Compound	System	Method	Remark	Result
gas-phase dissociative ionization e⁻ + As(OEt) → As + OEt⁺ (rearranged) + 2 e⁻	-	B2GP-PLYP-D3(BJ)//ωB97X-D3(BJ)	not checked against measurements	thermochemical threshold at 0 K 9.03 eV
gaseous IrOBr4⁻	triplet, anion of: tetrabromooxoiridium	PBE0-D3(BJ)//ωB97X-D3(BJ)	the singlet is spin-contaminated, so the true gap is probably about twice this	Eel(S = 0) − Eel(S = 1) 0.27 eV
substitutional Bi at the Σ5(210)[001] symmetric tilt grain boundary in fcc Al	32-site bicrystal, 4.0 Å wide at its narrowest, GBs every 15 Å, one Bi atom per 0.18 nm² of GB, strained along the GB normal at 0 K with lateral lattice constants fixed, ε = 0 at the pristine bicrystal length, positive = tensile	r2SCAN	not fully relaxed	σn at ε = 12.75% 2.9 GPa; σn at ε = 13.5% 2.6 GPa
one He atom on substrate-free graphene with a hexagonal six-vacancy cluster and N_C substitutions at its 6 rim sites	-	transition-state theory on r2SCAN+rVV10	not checked against measurements; rough, by a factor of ten or more; no tunnelling	log10 of the permeation rate per pore in s⁻¹ from the gas at 1 bar and 25 °C 6.2; per-pore permeation prefactor as log₁₀(A/s⁻¹), from the free gas at 25 °C and 1 bar 7.3; log10 of the permeation rate per pore in s⁻¹ from the gas at 1 bar and 400 °C 7.0; per-pore permeation prefactor as log₁₀(A/s⁻¹), from the free gas at 400 °C and 1 bar 7.5
bilayer of α-In2Se3 (fourfold side up) on α-In2Se3 (fourfold side down) with its upper layer shifted 1/6 of the cell's long diagonal from AbBcA AcBbA stacking	sites lettered from the bottom, anions in capitals, AbBcA BaCcB is at 1/3	r2SCAN+rVV10	not checked against measurements; a layer's own planes slip at some shifts, so it may keep its form only by symmetry	total energy relative to the AbBcA BaCcB stacking 57.66 meV per unit cell; interlayer spacing d (between the facing atomic planes) 3.400 Å; Δφ (electrostatic potential in vacuum, above minus below) 11.0 mV
the reaction SiH4* → SiH3* + H* on Si-terminated tetragonal MoSi2(112) precovered with 4.0 N(CH3)2 per nm²	1.24 nm² cell	harmonic transition-state theory on r2SCAN+rVV10//rev-vdW-DF2	the same calculation in rev-vdW-DF2 missed its lab check on clean surfaces' barriers; the saddle has no imaginary mode on a rigid slab	log10(kf/s⁻¹) at 200 °C 1.7; log10(kf/s⁻¹) at 300 °C 3.2; log10(kf/s⁻¹) at 400 °C 4.3; common logarithm of the reaction probability per surface collision from the gas phase at 300 °C, layer blocking not included -8.6
amorphous InZnO_x (In/Zn = 2/1)	In atom (neighbours O at 2.07, 2.13, 2.15, 2.23 and 2.24 Å; nearest metal Zn at 3.03 Å; 2.29 Å from the defect) at an O vacancy (charge +1; the missing O was bonded to 3 In; nearest metals In at 1.8 Å, In at 2.3 Å, In at 3.4 Å, In at 3.6 Å and In at 3.7 Å)	LAK on r2SCAN geometries	not checked against measurements; a learned potential made the glass; it may ionize in a larger cell; the isotropic part lacks core polarization; this form is never the stable one in HSE06	isotropic hyperfine interaction with the indium-115 nucleus 594 MHz; ¹¹⁵In hyperfine coupling tensor principal component (smallest in magnitude) 557 MHz; A_mid(¹¹⁵In) (hyperfine principal value of intermediate magnitude) 560 MHz; largest-magnitude principal value of the ¹¹⁵In hyperfine tensor 666 MHz
IrCl⁻ formation by electron attachment to gas-phase IrFCl with loss of a neutral fluorine atom	-	PBE0-D3(BJ)//ωB97X-D3(BJ)	not checked against measurements; a ground state's spin is unsure	thermochemical threshold at 0 K 2.76 eV
amorphous SiO2 surface model (OH coverage = 4.1 nm⁻²)	band of the O-H stretch of hydrogen-bonded OH bonded to Si (the lower in wavenumber of 2 such; one mode per cell) at the reacting site before the step O-H* + Hf(NEtMe)4 → O-Hf(NEtMe)3* + HNEtMe, 1.5 nm² surface cell	r2SCAN+rVV10	such values missed their lab check in r2SCAN+rVV10; one small patch, and a learned potential made the glass; rough for a hydrogen-bonded group	ν_anh (Morse estimate) 3197 cm-1
amorphous InZnO_x (In/Zn = 1/2)	O atom (bonded to 1 In and 2 Zn at 1.97 to 2.05 Å), undefected host, quenched structure no. 2	r2SCAN	such values missed their lab check; a learned potential made the glass; the sign means little, as η is near 1	¹⁷O quadrupole coupling C_Q (eQV_zz/h) -3.35 MHz; EFG asymmetry parameter η 0.93
clean Ru(0001) surface	tricarbonyl(1,3-cyclohexadiene)ruthenium adsorbed on a full inhibitor layer of aniline (bound by aniline → C6H6N* + ½ H2; 1.9 per nm²), surface cell area 1.57 nm²	r2SCAN+rVV10	not checked against measurements	energy of molecular adsorption, with negative values meaning bound -0.92 eV
Al,Ce-codoped polar orthorhombic (Pca2_1) Hf0.5Zr0.5O2 with Al on 6.25% and Ce on 3.12% of the cation sites and compensating vacancies on 1.56% of the O sites	σ = 0, single SQS configuration, Zr15Hf14Al2CeO63	HSE06	not checked against measurements	polycrystalline bulk modulus in the Hill approximation 198 GPa; Hill-averaged shear modulus 95 GPa